Q: What does r²SCAN give for B27 iron monoboride (001) (thickness t = 7.9 Å) (remark: doubtful)?
A: The workfunction is 4.6 eV.
Experiment gives FeB (Pnma) a work function of 3.6 eV.